Calculated properties

crystal; symmetry; method; remark; result
Ti4CN3; Pmmm, orthorhombic; PET-OMat-S (machine-learned potential); -; softest optical mode frequency at q = 0 (negative if unstable) 160.1 cm-1
YAuInAl4; P4/mmm; AM05; doubtful: it includes the strain energy of another functional's geometry; E_form -0.31 eV/atom
Ca2AgAl7; P4mm, tetragonal; DFT (PBEsol); without LO-TO splitting; maximum zone-center phonon frequency (no LO-TO splitting) 406 cm-1
CaSbAsO6; P312, trigonal; r2SCAN meta-GGA; -; volume 12.4 Å³ per atom